formula; symmetry; system; theory; remark; result
YAgO2; P63/mmc; +2.4% biaxial strain in the (0001) plane; DFT-PBE; -; "lowest optical phonon frequency at Γ (imaginary shown as negative) 31.45 cm-1; ε_∞ (isotropic average) 4.856; polarization-averaged long-wavelength refractive index 2.204; birefringence Δn (n_e − n_o) -0.057"
NbS2F; Amm2; -; SevenNet-0 (machine-learned potential); -; lowest optical phonon frequency at Γ (imaginary shown as negative) -161.5 cm-1
TaNbC2; P-6m2; -; DFT-PBE; -; lowest optical phonon frequency at Γ (imaginary shown as negative) 206.6 cm-1
HgCl; I4/mmm; on the lattice of HgBr; PBEsol+D3(BJ); doubtful: it relaxed to a cell whose proportions differ from the given one's by over 8%; lowest optical phonon frequency at Γ (imaginary shown as negative) 27.62 cm-1
Ga5B2N7; R3m; -; GFN1-xTB (tight binding); -; lowest optical phonon frequency at Γ (imaginary shown as negative) 58.55 cm-1
ThNi2Ge2; I4/mmm; -; DFT-r2SCAN; -; lowest optical phonon frequency at Γ (imaginary shown as negative) 42.11 cm-1
InBAsSb; Pmm2; -; AM05; -; lowest optical phonon frequency at Γ (imaginary shown as negative) 41.72 cm-1
WGeO4; Pmn21; -; CHGNet 0.3.0 (machine-learned potential); doubtful: it relaxed to a cell whose proportions differ from the given one's by over 8%; lowest optical phonon frequency at Γ (imaginary shown as negative) 73.37 cm-1